amorphous Al₂O₃ with 7.2 OH/nm², reaction Ru(C6H6)(chd) → Ru(C6H6)* + chd (with further changes of bonds; Ru(C6H6)(chd) = (benzene)(1,3-cyclohexadiene)ruthenium), supercell area of 1.11 nm²; ωB97M-V//r2SCAN+rVV10 (remark: r2SCAN+rVV10 missed its lab check on barriers; a lower path may exist; crowded by its periodic images; includes a surface proton's move; one patch of a glass that a learned potential made; other bonds change too; the slab has a lower form); activation barrier relative to the adsorbed state 2.43 eV
Si(111) with one H on each top Si atom, etch step (*Si)SiH2F → *SiH + SiHF(g) (SiHF leaving), cell area 1.15 nm²; ωB97M-V//r2SCAN+rVV10 with a CCSD(T) cluster correction (remark: r2SCAN+rVV10 missed its lab check on barriers; the products lie above the transition state; the saddle covers only part of the step; the saddle may be that of another motion); activation energy 2.01 eV; largest cumulative energy rise from any state to a later one on the reaction and desorption pathway 2.32 eV
amorphous SiO₂ with 4.1 OH/nm², reaction C3H9Si* + H2 → C3H10Si + H* at a full inhibitor layer of (diethylamino)trimethylsilane (bound by SiMe3(NEt2) + H* → SiC3H9* + C4H11N; 2.8 per nm²), supercell area of 1.45 nm²; r2SCAN+rVV10 (remark: this method missed its lab check on layers' densities and losses; one patch of a glass that a learned potential made; the slab has a lower form); activation barrier relative to the adsorbed state 2.48 eV; transition-state energy relative to the separated reactants 2.46 eV; reaction energy with the products still adsorbed, referenced to the separated reactants 0.84 eV; net reaction energy with reactants and products at infinite separation 1.23 eV; desorption energy of the gaseous by-product 0.39 eV
Si(001)-(2×1):Cl with a single Ge atom directly beneath the reaction site, reaction SiCl2(g) + Cl* → SiCl3* (insertion in a surface bond) at a surface Si atom, surface supercell of 2.36 nm²; rev-vdW-DF2//r2SCAN+rVV10 (remark: not checked against measurements); E_a from the adsorbed state 0.36 eV; transition-state energy relative to the separated reactants 0.11 eV; energy barrier of the reverse step 1.43 eV; effective energy barrier (largest climb from any state to any later state on the path) 0.36 eV
β-Si₃N₄(0001) with mixed OH/NH termination (6.0 and 6.0 groups per nm², respectively), reaction O-H* + MoCp2H2 → O-MoH(C5H5)2* + H2 (MoCp2H2 = bis(cyclopentadienyl)dihydridomolybdenum), supercell area of 1.50 nm²; ωB97M-V//r2SCAN+rVV10 (remark: r2SCAN+rVV10 missed its lab check on barriers; the slab has a lower form); activation barrier relative to the adsorbed state 1.89 eV; transition-state energy relative to the separated reactants 0.93 eV
H-Ge(100) surface (2×1, 1 H on each dimer atom), etch step (*Ge)2(*GeH)GeH + H2O(g) + H2O(g) → (*Ge)2(*GeH)Ge(OH) + H2(g) + H2O(g) (H2O replacing H, with a second H2O as the proton's relay), in-plane cell area of 1.28 nm²; HSE06-D3(BJ)//r2SCAN+rVV10 (remark: r2SCAN+rVV10 missed its lab check on barriers); E_a (from the adsorbed state) 1.78 eV; transition-state energy relative to the separated reactants 1.18 eV; reverse barrier height measured from the adsorbed product state 1.62 eV; max(E_later − E_earlier) over all pairs of states on the reaction pathway, desorption included 1.78 eV
hydroxylated monoclinic HfO2(-111), with 2.3 terminal OH and 2.3 bridging OH per nm², reaction O-H* + SiH2(NEt2)2 → O-SiH2(NEt2)* + HNEt2 (first ligand exchange), 1.31 nm² cell; ωB97M-V//r2SCAN+rVV10 (remark: r2SCAN+rVV10 missed its lab check on barriers; a barrierless path may exist; a higher saddle may lie on the way; a lower path may exist; the reference surface relaxed to a lower form); E_a from the adsorbed state 0.33 eV; transition-state energy relative to the separated reactants -1.03 eV; max(E_j − E_i) over all states i and later states j of the reaction path, including the desorbed state 1.13 eV
4H-SiC(0001) slab whose top-layer Si atoms are each capped with a single H, etch step (*C)3SiF + HF(g) + H2O(g) → (*C)2SiF2 + *CH + H2O(g) (HF breaking the Si-C back bond, with H2O as the proton's relay), in-plane cell area of 0.98 nm²; rev-vdW-DF2//r2SCAN+rVV10 (remark: r2SCAN+rVV10 missed its lab check on barriers; on the hexagonally stacked one of this polytype's two terraces; the saddle covers only part of the step); E_a (from the adsorbed state) 2.97 eV; transition-state energy relative to the separated reactants 2.25 eV; reverse barrier height measured from the adsorbed product state 1.53 eV; max(E_later − E_earlier) over all pairs of states on the reaction pathway, desorption included 2.97 eV
bare Ru(0001), reaction APTES → Si(OEt)2(C3H8N)* + OEt* (APTES = (3-aminopropyl)triethoxysilane), 1.01 nm² cell; RPBE//r2SCAN+rVV10 (remark: r2SCAN+rVV10 missed its lab check on barriers; crowded by its periodic images); activation barrier relative to the adsorbed state 0.83 eV; transition-state energy relative to the separated reactants 1.48 eV
bare TiN(100) surface, reaction Ru(dmbd)(CO)3 → Ru(dmbd)(CO)2* + CO* (Ru(dmbd)(CO)3 = tricarbonyl(2,3-dimethylbutadiene)ruthenium) at a full inhibitor layer of ethanol (bound by EtOH → C2H5O* + ½ H2; 6.7 per nm²), less one molecule per cell,, supercell area of 1.78 nm²; r2SCAN+rVV10 (remark: not checked against measurements; its electronic state is in doubt); activation barrier relative to the adsorbed state 1.79 eV